First-principles data

Formula & System & Method & Remark & Result \\
\hline
bare bixbyite Y2O3(111) & O atom (bonded to H and C, and to Y of the surface) of intact adsorbed HCOOH, coverage 0.52 per nm² & r²SCAN+rVV10 & at best metastable, as a reacted form is lower & O–H bond length 0.96 Å; O–C bond length 1.53 Å; distance from adsorbate O to the bonded surface Y atom 2.42 Å; Δz above the uppermost heavy atom of the adsorbate-free surface 1.3 Å \\
a-SiO2 functionalized with OH at 4.1 groups/nm² & surface O atom (bonded to H and Si, and to Al of the adsorbate; donating an H bond to O; 0.9 Å below the adsorbate-free surface's top heavy atom) beside the adsorbed product of the step O-H* + AlMe2(OiPr) → O-AlMe(OiPr)* + CH4, adsorbed at a surface density of 0.69 × 10¹⁴ per cm² & r²SCAN+rVV10 & one small patch, and a learned potential made the glass; the surface is metastable, as it has a lower form; the product may have lower forms & O–H bond length 0.99 Å; O–Si bond length 1.67 Å; surface–adsorbate O–Al bond length 1.90 Å; H···O hydrogen-bond length (as donor) 1.80 Å \\
hydroxylated α-Al2O3(1-102) substrate with 4.1 × 10¹⁴ terminal and 4.1 × 10¹⁴ bridging OH groups per cm² & O atom (bonded to H and C, and to Al of the surface; accepting an H bond from O, donating an H bond to O) of intact adsorbed MeOH, adsorbed at a surface density of 0.82 × 10¹⁴ per cm² & r²SCAN+rVV10 & - & O–H bond length 1.03 Å; O–C bond length 1.44 Å; distance from adsorbate O to the bonded surface Al atom 1.92 Å; H···acceptor distance of the hydrogen bond accepted from O 2.27 Å; H···O hydrogen-bond length (as donor) 1.52 Å; Δz above the uppermost heavy atom of the adsorbate-free surface 0.1 Å \\
bare (10-10) facet of hexagonal wurtzite ZnO & surface O atom (bonded to H and 3 Zn; level with the adsorbate-free surface's top heavy atom) beside the adsorbed product of the step MeOH → OMe* + H* (MeOH dissociates at a bond to H), adsorbed at a surface density of 0.75 × 10¹⁴ per cm² & r²SCAN+rVV10 & the product may have lower forms & O–H bond length 0.97 Å; smallest bond length d(O–Zn) 2.01 Å; largest bonded O–Zn distance 2.10 Å \\
Si0.5Ge0.5(100), with OH on each dimer's Si and H on its Ge, on alternate sides of the row & surface O atom (bonded to H and Si, and to Al of the adsorbate; level with the adsorbate-free surface's top heavy atom) beside intact adsorbed AlCl3, coverage 0.82 per nm² & r²SCAN+rVV10 & one random arrangement of the alloy & O–H bond length 0.97 Å; O–Si bond length 1.77 Å; surface–adsorbate O–Al bond length 1.85 Å \\